Computed values

GdNiAl [P-62m] by SevenNet-0 (machine-learned potential) -> c$_{44}$ 30.11 GPa, Poisson's ratio (Hill) 0.389, v$_{L}$ (polycrystal) 4.086 km s⁻¹, S-wave velocity of the polycrystalline material 1.742 km s⁻¹, elastic Debye temperature θ$_{D}$ 221.4 K
tetragonal CaMnRhP$_{2}$ [I$\bar{4}$m2], neutral O interstitial defect, 25-atom simulation cell by r2SCAN meta-GGA -> DOS near E$_{F}$ (about ±0.4 eV) 0.408 states/eV per atom
tetragonal TaNbNi$_{2}$Si$_{4}$ [P4mm] by HSE03 -> total magnetic moment per atom 0.2 μB/atom
YZnRhGe2 [I-4m2], (100) surface, 8.0 Å film by AM05 -> DOS near E$_{F}$ (about ±0.2 eV) 0.465 states/eV per atom